DFT results

Calculations on YPd2Si2 in I4/mmm (r2SCAN structure) with r2SCAN yield a Fermi velocity averaged over the Fermi surface of 7.10 ×10⁵ m/s. With LAK, we obtain for SrNiSi3 in I4mm (r2SCAN structure) a Fermi velocity averaged over the Fermi surface of 7.26 ×10⁵ m/s. With r2SCAN + SOC, we obtain for Y3ReB7 in Cmcm (r2SCAN structure, axes a < c < b) a Fermi velocity averaged over the Fermi surface of 2.35 ×10⁵ m/s. With r2SCAN + SOC, we obtain for LaZnSn in P6_3/mmc, No. 194 (r2SCAN lattice parameters and atomic positions) a Fermi velocity averaged over the Fermi surface of 4.24 ×10⁵ m/s. Calculations on NbPS in Immm, No. 71 (r²SCAN geometry, a < b < c setting) with LAK yield a Fermi velocity averaged over the Fermi surface of 3.69 ×10⁵ m/s. With HSE06, we obtain for B82-Zr2Al in P6_3/mmc, No. 194 (r2SCAN lattice parameters and atomic positions) a Fermi velocity averaged over the Fermi surface of 4.49 ×10⁵ m/s. Calculations on LaRhZn in Pnma (r2SCAN structure, axes b < a < c) with r2SCAN + SOC yield a Fermi velocity averaged over the Fermi surface of 3.70 ×10⁵ m/s. With LAK, we obtain for LuRhSn in P-62m (r2SCAN structure) a Fermi velocity averaged over the Fermi surface of 4.96 ×10⁵ m/s. Calculations on SrPd2Ge2 in I4/mmm, No. 139 (r2SCAN lattice parameters and atomic positions) with HSE06 yield a Fermi velocity averaged over the Fermi surface of 7.91 ×10⁵ m/s. Calculations on LaAuSb in P6_3/mmc, No. 194 (r2SCAN lattice parameters and atomic positions) with HSE06 (remark: without dispersion, so weakly bound layers or chains may lie too far apart; its Fermi surface is small, so slight doping could change this greatly; this method found a gap on its coarse mesh, which may be false) yield a Fermi velocity averaged over the Fermi surface of 5.33 ×10⁵ m/s. Calculations on Y3Pd4 in R-3 (r2SCAN structure) with HSE06 yield a Fermi velocity averaged over the Fermi surface of 5.20 ×10⁵ m/s. Calculations on B2 MgTl (r2SCAN lattice parameters and atomic positions) with HSE06 yield a Fermi velocity averaged over the Fermi surface of 16.4 ×10⁵ m/s. With PBEsol, we obtain for CaIn2 in P63/mmc (r2SCAN structure) a Fermi velocity averaged over the Fermi surface of 6.19 ×10⁵ m/s. Calculations on epsilon-zirconium dihydride in I4/mmm, No. 139 (r2SCAN lattice parameters and atomic positions) with LAK yield a Fermi velocity averaged over the Fermi surface of 5.61 ×10⁵ m/s. Calculations on CaIr2B2 in Fddd, No. 70 (r²SCAN geometry, a < b < c setting) with r2SCAN yield a Fermi velocity averaged over the Fermi surface of 5.20 ×10⁵ m/s. Calculations on BaAlGeF in P4/nmm, No. 129 (r2SCAN lattice parameters and atomic positions) with HSE06 (remark: it may really have a gap in this method) yield a Fermi velocity averaged over the Fermi surface of 4.90 ×10⁵ m/s. With r2SCAN, we obtain for Zr3Cu4Ge2 in P-62m, No. 189 (r2SCAN lattice parameters and atomic positions) a Fermi velocity averaged over the Fermi surface of 2.96 ×10⁵ m/s. Calculations on HfRhSn in P-62m, No. 189 (r2SCAN lattice parameters and atomic positions) with PBEsol yield a Fermi velocity averaged over the Fermi surface of 4.54 ×10⁵ m/s. Calculations on Sc2Pt in Pnma, No. 62 (r²SCAN meta-GGA geometry, axes labelled c, a, b from longest to shortest) with r2SCAN + SOC yield a Fermi velocity averaged over the Fermi surface of 1.53 ×10⁵ m/s. Calculations on NiH in Fm-3m (r2SCAN structure) with HSE06 yield a Fermi velocity averaged over the Fermi surface of 7.11 ×10⁵ m/s. Calculations on Sc2Os5B4 in Pbam, No. 55 (crystal structure from r2SCAN, cell edges c, a, b in order of increasing length) with HSE06 (remark: its Fermi surface is small, so slight doping could change this greatly) yield a Fermi velocity averaged over the Fermi surface of 2.40 ×10⁵ m/s. Calculations on ScOsB2 in Pnma (r2SCAN structure, axes b < a < c) with HSE06 yield a Fermi velocity averaged over the Fermi surface of 3.15 ×10⁵ m/s. With PBEsol, we obtain for Li7Pb2 in P-3m1 (r2SCAN structure) a Fermi velocity averaged over the Fermi surface of 6.73 ×10⁵ m/s. With LAK, we obtain for La3Ru8B6 in Fmmm, No. 69 (r²SCAN geometry, a < b < c setting) a Fermi velocity averaged over the Fermi surface of 2.86 ×10⁵ m/s. Calculations on AuTe2Cl in Cmcm, No. 63 (r2SCAN-relaxed structure, a < c < b) with HSE06 (remark: without dispersion, so weakly bound layers or chains may lie too far apart; its Fermi surface is small, so slight doping could change this greatly) yield a Fermi velocity averaged over the Fermi surface of 5.34 ×10⁵ m/s. Calculations on AuCu3-type YIn3 (r2SCAN lattice parameters and atomic positions) with HSE06 yield a Fermi velocity averaged over the Fermi surface of 10.4 ×10⁵ m/s. Calculations on LaB6 (lanthanum hexaboride) in Pm-3m, No. 221 (r2SCAN lattice parameters and atomic positions) with HSE06 yield a Fermi velocity averaged over the Fermi surface of 12.6 ×10⁵ m/s. With r2SCAN, we obtain for LuIrSn in P-62m (r2SCAN structure) a Fermi velocity averaged over the Fermi surface of 4.99 ×10⁵ m/s. With r2SCAN + SOC, we obtain for LaTe2 (lanthanum ditelluride) in Pma2, No. 28 (r²SCAN meta-GGA geometry, axes labelled c, a, b from longest to shortest) (remark: without dispersion, so weakly bound layers or chains may lie too far apart; its Fermi surface is small, so slight doping could change this greatly) a Fermi velocity averaged over the Fermi surface of 3.96 ×10⁵ m/s. Calculations on NbNiB2 in Pnma, No. 62 (r²SCAN meta-GGA geometry, axes labelled c, a, b from longest to shortest) with LAK yield a Fermi velocity averaged over the Fermi surface of 3.99 ×10⁵ m/s. With r2SCAN, we obtain for ZrNi2Al5 in I4/mmm, No. 139 (r2SCAN lattice parameters and atomic positions) a Fermi velocity averaged over the Fermi surface of 6.02 ×10⁵ m/s. With r2SCAN + SOC, we obtain for Lu3Ni2Ge3 in Cmcm, No. 63 (r²SCAN geometry, a < b < c setting) a Fermi velocity averaged over the Fermi surface of 4.47 ×10⁵ m/s.